crystal & system & method & remark & ¹⁷O quadrupolar coupling constant C_Q [MHz] \\
\hline
underdense amorphous InGaZnO4 of density 5.53 g/cm³ & O atom (bonded to 1 In, 1 Ga and 1 Zn; 3.57 Å from the defect) at interstitial H (charge -1; as H on metal; nearest metals Zn at 1.7 Å, Zn at 1.7 Å, Ga at 3.3 Å, Zn at 3.5 Å and In at 3.7 Å) & LAK on r²SCAN geometries & such values missed their lab check; a learned potential made the glass; usually not the lowest form at this charge & 5.10 \\